Simulation summary

D03 triiron silicide / PBE / lowest optical phonon at the zone centre (negative if imaginary): 254.1 cm⁻¹
trigonal ordered MoSe1.5Te0.5 (P3m1, #156) / optB88-vdW / lowest optical phonon at the zone centre (negative if imaginary): 19.88 cm⁻¹
melonite (nickel ditelluride) / PBE+D3(BJ) / lowest optical phonon at the zone centre (negative if imaginary): 87.50 cm⁻¹
cubic Cs4NBr (P-43m, #215) / revPBE / lowest optical phonon at the zone centre (negative if imaginary): 11.91 cm⁻¹
HfGeO4 (P-421m), +2.4% biaxial strain in the (001) plane / PBEsol / lowest optical phonon at the zone centre (negative if imaginary): 104.6 cm⁻¹ / mean electronic relative permittivity: 4.752 / long-wavelength refractive index (mean over directions): 2.180 / birefringence (extraordinary less ordinary index): 0.116
tetragonal ThNi2P2 (P4/nmm, #129) / PBEsol / lowest optical phonon at the zone centre (negative if imaginary): 43.72 cm⁻¹
tetragonal K2ClF (P4/mmm, #123) / PET-MAD-S 1.6 (machine-learned potential) / lowest optical phonon at the zone centre (negative if imaginary): -69.13 cm⁻¹
hexagonal ordered Ta0.5Nb0.5N (P-6, #174) / PET-OMat-S (machine-learned potential) / lowest optical phonon at the zone centre (negative if imaginary): 164.9 cm⁻¹